According to DFT-PBEsol, SrYF5 (No. 12) has an average volume per atom of 19.5 Å³ per atom.
According to MACE-MPA-0 (machine-learned potential), Ni substituting for Pd in PdAu7 (Fm-3m) (1 in 4) has a ΔE_sub of 0.78 eV.
At the hybrid DFT (HSE06) level, a neutral S vacancy (next to 2 Al and 1 Ga) in a sheet of GaAlS3 (20-atom cell, from the pure elements) shows an E_form of 2.68 eV.
According to hybrid DFT (HSE06), Cu4As (No. 87) has a density of states within about 0.2 eV of the Fermi energy of 0.231 states/eV per atom.
At the hybrid DFT (HSE06) level, the Cd(In) defect (next to 4 Ag, 2 Au and 3 In) in Au3Ag4In5 (No. 8) (1 out of 15) shows a ΔE_sub of -0.02 eV.
At the HISS level, the (11-20) surface plane of Co5Pd3 (No. 156) (slab thickness = 5.2 Å) shows a calculated VBM–CBM gap of 0.00 eV.
According to r2SCAN+rVV10+SOC, the neutral V(Sn) defect (site 1 of 2) in MgSn4Te5 (No. 12) (30-atom cell, chemical potentials of the pure elements) (remark: doubtful: it includes the strain energy of another functional's geometry) has an E_form of 0.63 eV.
According to hybrid DFT (HSE06), a (010) film of TaWMo2 (about 9 Å thick (on the ordered crystal's own axes), with Ti for the outermost Mo) has a calculated VBM–CBM gap of 0.00 eV.